Simulation summary

compound, space group, case, functional, substitution energy [eV]
Au8Sn, I4/mmm, "Bi substituting for Sn, 1 in 8", r2SCAN meta-GGA, 0.46
Rb3OI, Pm-3m, "Cl substituting for I, 1 in 7", r2SCAN+D4, -0.35